Calculated properties

zirconium vanadium selenide (ZrVSe$_4$) (P2/m), $\mathrm{As_{Se}}$ (next to 1 V and 2 Zr), 25% As doping by PBEsol+DMFT -> highest long-lived on-site d-electron moment in the paramagnetic (PM) phase 0.423 Bohr magnetons, largest instantaneous d-shell magnetic moment 1.883 Bohr magnetons
Mg-Zn-In compound Mg$_3$ZnIn (C2/m) by r2SCAN+SOC -> DOS within ~0.4 eV of E$_F$ 0.360 states/eV per atom